DFT results

When Al2SeS [P-6m2] is calculated with HSE06, the computed band gap is 2.02 eV. We ran CHGNet 0.3.0 (machine-learned potential) on Mn2FeNi [P2/m] and found that its volume is 10.7 Å³ per atom. When h-MgO [P63/mmc] is calculated with GW (G₀W₀@PBE), the computed band gap is 5.45 eV. In experiments on MgO (rock-salt, Fm-3m), the band gap is 7.8 eV (approximate). We ran PBE on HfVO4 [P-421m] (spins ferromagnetic) and found that its magnetic moment is 0.17 μB per atom. We ran PBEsol+D3 on SrCaTe2 [P4/mmm] and found that its computed smallest direct gap is 1.680 eV. When ZrTaCoSi2 [I-4m2] (-3% biaxial strain in the (001) plane) is calculated with PET-OMat-S (machine-learned potential), the energy relative to the unstrained cell is 28.86 meV/atom and the mean in-plane stress, positive in tension is -9.952 GPa. When ZrWS4 [P2/m] is calculated with optB88-vdW, the density of states within about 0.2 eV of the Fermi level is 0.594 states/eV per atom. We ran MACE-MPA-0 (machine-learned potential) on anatase-type iridium oxide and found that its bulk modulus is 171 GPa. We ran PBE on WCrO4 [Cmmm] (+1% uniaxial strain along [001]) and found that its longest distance from O to its first shell of neighbours is 2.018 Å and its mean transverse strain is -0.293 %. We ran SevenNet-0 (machine-learned potential) on TiNiSi4 [R-3m] (-4.5% uniaxial strain along [1-100]) and found that its energy relative to the unstrained cell is 6.371 meV/atom and its uniaxial stress, positive in tension is -2.957 GPa. When Cs2SnBrI5 [I4mm] is calculated with MS2 (remark: doubtful: it includes the strain energy of another functional's geometry), the formation energy is -1.16 eV per atom. We ran vdW-DF-cx on HfCl4 [P2/c] and found that its electron effective mass is 2.45 electron masses. We ran PBEsol on SmLaSb2Te2 [P4mm] (+0.75% biaxial strain in the (100) plane) and found that its density of states within about 0.2 eV of the Fermi level is 1.494 states/eV per atom, its spin polarisation near the Fermi level is 84.24 %, its largest spin moment on one atom is 5.322 μB, its energy relative to the unstrained cell is 0.899 meV/atom and its mean in-plane stress, positive in tension is 0.657 GPa. We ran PBEsol on TaNb2Ru9 [Cmmm] (+0.8% biaxial strain in the (100) plane) and found that its volume is 14.4 Å³ per atom. We ran SevenNet-l3i5 (machine-learned potential) on VTaO4 [P-4m2] and found that its lowest optical phonon at the zone centre (negative if imaginary) is -111.0 cm⁻¹. When Ru2GeSi [P4/mmm] (+2% biaxial strain in the (110) plane) is calculated with MACE-MPA-0 (machine-learned potential), the energy relative to the unstrained cell is 10.80 meV/atom and the mean in-plane stress, positive in tension is 6.151 GPa.